DFT results

## Al1 Co2 Nd2 [Immm], at p = 5 GPa
CHGNet 0.3.0 (machine-learned potential) results
remark: doubtful: it relaxed to a cell whose proportions differ from the given one's by over 8%
volume per atom: 19 Å3/atom

## 211 MAX phase Ta2AlC
DFT (r2SCAN) results
heat of formation: -0.6 eV per atom

## GaAlNBi [Pmn21]
rev-vdW-DF2 results
electronic density of states near the Fermi level (within about 0.2 eV): 0.313 states/eV per atom

## MnAg2 [C2/m], +1.5% biaxial strain in the (010) plane, other dimensions held
DFT (PBEsol) results
electronic density of states near the Fermi level (within about 0.2 eV): 0.568 states/eV per atom
highest spin magnetic moment among all atomic sites: 3.836 Bohr magnetons
energy relative to the unstrained structure: 4.692 meV per atom
mean in-plane normal stress in the tension-positive convention: 3.177 GPa

## Mg3 Se1 Te5 Zn3 [P3m1]
DFT (r2SCAN) results
ρ_calc: 4.542 g/cm^3
mean NN distance: 2.657 Å
unit-cell edge length a: 4.374 Å
c lattice constant: 21.75 Å
average of the 4 shortest interatomic distances from the Mg site: 2.753 Å

## Zn3SeTe2 [C222], -0.75% biaxial strain in the (001) plane
DFT (PBEsol) results
theoretical Eg: 0.4 eV

## Cs1 Pb2 Rb3 Sn2 [Pm]
DFT-LDA results
heat of formation: -0.2 eV per atom

## Ca2SnN2 [C2/m]
DFT (PBEsol) results
electronic density of states near the Fermi level (within about 0.2 eV): 0.149 states/eV per atom
GH: 52.62 GPa
E_Hill: 129.5 GPa
VRH Poisson's ratio: 0.230
speed of sound (longitudinal, polycrystalline): 5.714 km/s
shear sound speed (polycrystalline): 3.383 km/s

## Ga2 In1 Sb5 Y2 [I4mm]
OFR2 results
volume per atom: 27 Å3/atom

## Ti5W3CN3 [Imm2]
DFT (r2SCAN) results
electronic density of states near the Fermi level (within about 0.4 eV): 0.584 states/eV per atom

## KBaHgSb [P-43m]
hybrid DFT (HSE06) results
remark: doubtful: it includes the strain energy of another functional's geometry
heat of formation: -0.7 eV per atom

## Mg4 Ni1 Pt1 S8 [C2/m], [100] axis strained uniaxially by -1.6%
DFT (PBEsol) results
volume per atom: 19 Å3/atom

## Zr2NiSi3 [P63/mmc]
DFT (PBEsol) results
volume per atom: 14 Å3/atom

## C16H10ZnN4O2 [P-1], at p = 3 GPa
PBEsol+D3(BJ) results
harmonic mean of the directional hole effective masses: 1.834 m_0

## Ba1 Ca1 Co1 Mn1 O5 [I4/mmm], [001] axis strained uniaxially by +2%
DFT (PBEsol) results
remark: doubtful
volume per atom: 12 Å3/atom

## Lu2 S1 Se2 [Immm], +2% strain along [001], no Poisson relaxation
AM05 results
average electron effective mass: 0.36 m_0

## ordered Ge6.5Si0.5C [Cm]
HISS results
theoretical Eg: 0.0 eV

## PbBi2HfO6 [R3]
MACE-MPA-0 (machine-learned potential) results
volume per atom: 16 Å3/atom

## Ca4 Mg1 Se6 Sr1 [C2/m]
MS2 results
remark: doubtful: it includes the strain energy of another functional's geometry
heat of formation: -2.0 eV per atom

## Mg1 Mo2 P4 Zn1 [P-3m1]
MACE-MPA-0 (machine-learned potential) results
GH: 44.18 GPa
E_Hill: 113.9 GPa
elastic modulus C11: 137.4 GPa
elastic modulus C12: 48.12 GPa
elastic modulus C13: 72.77 GPa
elastic modulus C33: 154.0 GPa

## As2 In5 N1 Sb2 [R3m]
hybrid DFT (HSE06) results
theoretical Eg: 0.0 eV

## 10H-ZnS [P63mc], [11-20]–[1-100] shear strain: +2.25%
MS1 results
theoretical direct band gap: 2.675 eV
expt.: unstrained ZnS (zincblende, F-43m): band gap 3.8 eV (direct)

## C2 Cr1 In2 Zr3 [P3m1]
SevenNet-l3i5 (machine-learned potential) results
remark: without LO-TO splitting
maximum zone-center phonon frequency (no LO-TO splitting): 542 1/cm

## Pb4Cd2Te5Se [C2/m], -3% biaxial strain in the (001) plane
SevenNet-l3i5 (machine-learned potential) results
energy relative to the unstrained structure: 10.12 meV per atom
mean in-plane normal stress in the tension-positive convention: -1.716 GPa